Within HSE06, monoclinic BiSn2Ag(100) in P21/m (7.9 Å film) (remark: doubtful: it includes the strain energy of another functional's geometry) is found to have a specific surface energy of 0.33 J/m2.

A neutral Te-on-Pb antisite in UPb2TeO8 in P21/c (24-atom cell, from the pure elements) was studied in r2SCAN, where its ΔEf equals 2.84 eV.